DFT results

HSE predicts that Ti3Pt [#223] has a density of states within about 0.4 eV of the Fermi energy of 0.872 states/eV per atom. optPBE-vdW gives Cs3KNiO4 [Cm] a density of states within about 0.4 eV of the Fermi energy of 0.659 states/eV per atom, a spin polarization around the Fermi energy of -76.60 % and a maximum local spin moment of 0.840 μB. vdW-DF-cx gives Ir2Ga9 [Pc] a density of states within about 0.4 eV of the Fermi energy of 0.226 states/eV per atom. HSE predicts that NiCo2Pd [P3m1] has a density of states within about 0.4 eV of the Fermi energy of 0.458 states/eV per atom, a spin polarization around the Fermi energy of -46.84 % and a maximum local spin moment of 2.099 μB. HSE predicts that a neutral ruthenium interstitial in LaRuRhAs2 [#119] (25-atom cell) has a density of states within about 0.4 eV of the Fermi energy of 0.377 states/eV per atom. r2SCAN+SOC gives an antimony atom occupying a phosphorus lattice site (site 3 of 3) in Ca2AgCu3P4 [#115] (25% Sb) a density of states within about 0.4 eV of the Fermi energy of 0.325 states/eV per atom. HSE predicts that Ti5MoSe8 [#2] (close pair) has a density of states within about 0.4 eV of the Fermi energy of 0.397 states/eV per atom. SOGGA gives a sodium atom occupying a calcium lattice site in Ca3AlO [#221] (1 in 24) a density of states within about 0.4 eV of the Fermi energy of 0.557 states/eV per atom. r2SCAN+rVV10 predicts that an aluminum atom occupying a cobalt lattice site in CoNiB [#43] (1 in 8) has a density of states within about 0.4 eV of the Fermi energy of 0.650 states/eV per atom. LDA predicts that D03 Fe3Co [#225] has a density of states within about 0.4 eV of the Fermi energy of 0.939 states/eV per atom, a spin polarization around the Fermi energy of -3.22 %, a maximum local spin moment of 2.459 μB, an E_MAE (easy axis > 0) of 0.000 meV/atom, a magnetocrystalline anisotropy energy density (positive for an easy axis) of 0.000 MJ/m³ and a M_orb for the most magnetic atomic species of 0.052 μB. vdW-DF-cx predicts that WSi4C5 [R3m] has a density of states within about 0.4 eV of the Fermi energy of 0.255 states/eV per atom. mBEEF gives Sr2Ag3Au3Ga8 [#71] a density of states within about 0.4 eV of the Fermi energy of 0.356 states/eV per atom.